{"formula": "K2AgAs", "sg": "Cmcm", "xc": "r2SCANh", "ΔHf [eV per atom]": -0.51}
{"formula": "cadmium diarsenide (CdAs2)", "sg": "P4_32_12", "experiment": "CdAs2 (I4122): formation enthalpy = -4.2 kcal/mol (298 K)", "xc": "r²SCAN", "ΔHf [eV per atom]": -0.14}
{"formula": "Ba2CaWO6", "sg": "Fm-3m", "case": "no spin", "xc": "r²SCAN", "ΔHf [eV per atom]": -3.07}
{"formula": "cadmium phosphorus triselenide (Cd2P2Se6)", "sg": "R-3", "xc": "r2SCAN+rVV10", "ΔHf [eV per atom]": -0.41}
{"formula": "CaLaAlO4 (calcium lanthanum aluminum oxide)", "sg": "Cmcm", "xc": "HSE06", "ΔHf [eV per atom]": -3.29}
{"formula": "Cs12PbHg11Sb12Se36", "sg": "Cm", "xc": "HSEsol", "ΔHf [eV per atom]": -0.61}
{"formula": "Ti2NbSi (titanium niobium silicide)", "sg": "Cmcm", "xc": "r²SCAN", "ΔHf [eV per atom]": -0.51}
{"formula": "BaPb2(CO3)2F2", "sg": "R-3m", "xc": "r2SCAN+rVV10", "ΔHf [eV per atom]": -2.18}
{"formula": "Na2Rh12Si7 (sodium rhodium silicide)", "sg": "P-6", "xc": "r²SCAN", "ΔHf [eV per atom]": -0.75}
{"formula": "monoclinic indium germanate", "xc": "PBE0", "ΔHf [eV per atom]": -1.71}
{"formula": "Ac4AsTe3", "sg": "Cmmm", "xc": "r2SCAN+rVV10", "ΔHf [eV per atom]": -1.81}
{"formula": "yttrium disulfide (YS2)", "sg": "C2/m", "xc": "r²SCAN", "ΔHf [eV per atom]": -2.00}
{"formula": "PrBi7Sn6O24 (praseodymium bismuth tin oxide)", "sg": "P1", "xc": "r²SCAN", "ΔHf [eV per atom]": -1.68}
{"formula": "ScSbTe3", "sg": "R3m", "xc": "r2SCAN+rVV10", "ΔHf [eV per atom]": -0.77}
{"formula": "intermetallic Ni4ZnGa3", "sg": "R3", "xc": "r²SCAN", "ΔHf [eV per atom]": -0.32}
{"formula": "intermetallic SrAl5", "sg": "P6/mmm", "xc": "r2SCAN+rVV10", "ΔHf [eV per atom]": -0.15}
{"formula": "Re3Se4Cl", "sg": "P-1", "xc": "r2SCAN+rVV10", "ΔHf [eV per atom]": -0.57}
{"formula": "InCrO3 (indium chromium oxide)", "sg": "Pnma", "xc": "r²SCAN", "ΔHf [eV per atom]": -2.10}
{"formula": "intermetallic Pd2Bi", "sg": "I4/mmm", "xc": "GGA-PBEsol", "ΔHf [eV per atom]": -0.26}
{"formula": "CuAu-ordered GaAs0.5P0.5", "xc": "r²SCAN", "ΔHf [eV per atom]": -0.48}
{"formula": "AgCu7Ga8O16 (silver copper gallium oxide)", "sg": "C2/m", "xc": "r2SCANh", "ΔHf [eV per atom]": -1.52}
{"formula": "Ba2ZnUO6 (barium zinc uranium oxide)", "sg": "Fm-3m", "xc": "r2SCAN+rVV10", "ΔHf [eV per atom]": -3.08}
{"formula": "intermetallic Cu2Au5In", "sg": "P4/mmm", "xc": "r²SCAN", "ΔHf [eV per atom]": -0.09}
{"formula": "Pa2Os6B", "sg": "Fm-3m", "xc": "r2SCAN+rVV10", "ΔHf [eV per atom]": -0.38}